First-principles data

When C6H9N3S2 [P21] (biaxially strained by -2.4% in the (001) plane) is calculated with r²SCAN+D3(BJ), the average volume per atom is 11.1 Å3/atom.
When BeMn3Te4 [P-4m2] is calculated with EV93 (remark: not the ground state), the net spin moment is 1.87 μB per atom.
When AlO6RuSr2 [Fm-3m] (biaxially strained by -1% in the (001) plane) is calculated with BEEF-vdW (remark: not the ground state), the average volume per atom is 11.7 Å3/atom.
When C3Cr2Hf2 [R3m] (biaxially strained by -1% in the (10-10) plane) is calculated with r²SCAN, the average volume per atom is 11.3 Å3/atom.
When chromium gallium carbide MAX phase (biaxially strained by -3% in the (0001) plane) is calculated with PET-MAD-S 1.6 (machine-learned potential), the average volume per atom is 10.4 Å3/atom.
When CaB4O7 [Cmcm] (+2.4% biaxial strain in the (001) plane) is calculated with mTASK, the calculated smallest direct gap is 9.332 eV.
When B4BiP3 [Amm2] is calculated with GFN1-xTB (tight binding), the lowest optical phonon frequency at Γ (imaginary shown as negative) is 94.92 1/cm.
We ran LDA on AlCuOSe [P4/nmm] (at 2 GPa) and found that its calculated E_g is 0.00 eV.
When Cd5Se4Te [I4/mmm] (fixed Sn5Se4Te cell) is calculated with GGA-PBEsol, the power reflection coefficient at 589 nm is 39.13 %, the real refractive index (589 nm) is 3.909, the imaginary part of the refractive index at 589 nm is 1.260, the real refractive index (193 nm) is 1.249 and the imaginary part of the refractive index at 193 nm is 1.391.
We ran r²SCAN on C5Si3W2 [Imm2] and found that its a-axis lattice constant is 3.164 Å, its unit-cell parameter b is 15.49 Å, its unit-cell edge length c is 4.704 Å, its volumetric mass density is 7.376 g cm⁻³, its average nearest-neighbor distance ⟨d_NN⟩ is 1.924 Å and its shortest C–neighbor distance in the first coordination shell is 1.896 Å.
When Al2Ga3N6Y [C222] is calculated with mBJ, the electron effective mass m* is 0.31 m0.
We ran r²SCAN-L on tetragonal RhTi (biaxially strained by +2% in the (001) plane) (remark: doubtful) and found that its E(ε) − E(0) is 5.538 meV per atom.
When Al2GaIn3Sb6 [Cm] (Cm ordered phase, 50% dissimilar pairs) is calculated with MS1 (remark: doubtful: it includes the strain energy of another functional's geometry), the energy relative to the Pm ordering is -0.040 meV per atom.
When CoPtSe4 [C2/m] is calculated with HSEsol (remark: doubtful: it includes the strain energy of another functional's geometry), the energy relative to the P2/m ordering is 0.919 meV per atom.
We ran LDA on SrSiF [R-3m] and found that its electron effective mass m* is 0.28 m0.
When PdTa3 [Cmmm] (at 12 GPa) is calculated with MN12-L, the DOS within ~0.2 eV of E_F is 0.854 states/eV per atom and the average v_F is 4.426 10⁵ m/s.